Task: estimate the MACE-MPA-0 (machine-learned potential) result for BeSnCTe [I2$_{1}$2$_{1}$2$_{1}$].
Answer: ΔE$_{f}$ 0.36 eV/atom

Q: What does SevenNet-0 (machine-learned potential) give for In$_{8}$P$_{3}$As$_{2}$Sb$_{3}$ [Pm] (remark: without LO-TO splitting)?
A: The maximum zone-center phonon frequency (no LO-TO splitting) is 284 cm^-1.

Q: What does GGA-PBE give for Al$_{2}$PAs [P3m1] (constrained to the Ga$_{2}$PAs lattice)?
A: The static ε$_{r}$ is 11.1.

Q: What does SevenNet-0 (machine-learned potential) give for VTaCN [P3m1] (remark: without LO-TO splitting)?
A: The maximum zone-center phonon frequency (no LO-TO splitting) is 596 cm^-1.